Simulation summary

Task: estimate the LAK on r2SCAN geometries result for an O atom (bonded to 2 Ga and 1 Zn at 1.85 to 1.95 Å) in amorphous indium gallium zinc oxide with an atomic ratio of In:Ga:Zn = 1:2:1 (defect-free quenched configuration #5) (remark: such values missed their lab check; a learned potential made the glass).
Answer: quadrupole coupling C_Q of ¹⁷O 5.01 MHz

Q: What does DFT-r2SCAN give for an O atom (bonded to 1 In, 1 Ga and 1 Zn; 2.99 Å from the defect) at interstitial H (charge -1; as H on metal; nearest metals In at 1.7 Å, Zn at 2.2 Å, Ga at 3.0 Å, In at 3.1 Å and In at 3.5 Å) in amorphous indium gallium zinc oxide with an atomic ratio of In:Ga:Zn = 10:1:1 (remark: such values missed their lab check; a learned potential made the glass; usually not the lowest form at this charge; includes a lasting rearrangement of the glass; the sign means little, as η is near 1)?
A: The quadrupole coupling C_Q of ¹⁷O is 4.68 MHz and the field-gradient asymmetry η is 0.93.

Q: What does DFT-r2SCAN give for an O atom (bonded to 1 In and 2 Ga; 3.99 Å from the defect) at interstitial H (charge -1; as a hydroxyl; nearest metals Ga at 2.5 Å, In at 2.7 Å, Ga at 3.1 Å, In at 3.2 Å and Ga at 3.2 Å) in amorphous InGaO_x (In/Ga = 1/2) (remark: such values missed their lab check; a learned potential made the glass; the structure isn't a minimum in HSE06; metals trap two of the electrons, and in HSE06 such forms are almost never as stable as charge +1; includes a lasting rearrangement of the glass)?
A: The quadrupole coupling C_Q of ¹⁷O is 5.85 MHz and the field-gradient asymmetry η is 0.20.

Q: What does r2SCAN with semicore states give for an O atom (bonded to 3 In and 1 Zn at 1.98 to 2.24 Å) in amorphous indium gallium zinc oxide with an atomic ratio of In:Ga:Zn = 2:3:1 (defect-free quenched configuration #3) (remark: such values missed their lab check; a learned potential made the glass)?
A: The quadrupole coupling C_Q of ¹⁷O is 2.25 MHz.